First-principles data

lithium rhodium oxide (Li8RhO6) [R-3, no. 148]; r2SCAN meta-GGA; density 3.40 g/cc; decomposition energy ΔE_d (compound minus competing phases) 9 meV atom⁻¹; cohesive energy E_c 4.15 eV per atom